Computed values

compound; system; method; remark; E_seg at the most stable segregation site, relative to a substitutional site in bulk HfO2 (negative if bound) [eV]
La_Hf at the (101) twin boundary in monoclinic HfO2; charge -1, one solute atom per 0.82 nm²; r²SCAN; "not checked against measurements; no finite-size charge correction"; -0.83